Simulation summary

r2SCAN predicts that TlSc4S3 (P63/mmc) has a ρ of 5.14 g/cm³, a formation energy ΔEcp relative to the most competing phases of 3 meV/atom, a cohesive energy (E_coh) of 5.08 eV/atom and a N(EF) of 0.52 per eV per atom. r2SCAN+rVV10 predicts that Ge3Se2S (C2/m) has a ρ of 5.37 g/cm³, a formation energy ΔEcp relative to the most competing phases of 99 meV/atom and a cohesive energy (E_coh) of 3.61 eV/atom. r2SCAN gives La2Hf2O7 pyrochlore a ρ of 7.93 g/cm³, a formation energy ΔEcp relative to the most competing phases of -70 meV/atom and a cohesive energy (E_coh) of 7.53 eV/atom. Measurements on La2Hf2O7 (Fd-3m) find a density of 7.84 g/cm³ (pyrochlore). r2SCAN gives RuIn2 (Fddd) a ρ of 10.00 g/cm³, a formation energy ΔEcp relative to the most competing phases of 187 meV/atom, a cohesive energy (E_coh) of 3.72 eV/atom and a N(EF) of 0.05 per eV per atom.